r2SCAN+SOC run on HfO2 (C2/m, No. 12) finished: r2SCAN band gap with spin-orbit coupling = 5.05 eV; vs observed: HfO2 (monoclinic, P21/c): band gap 5.7 eV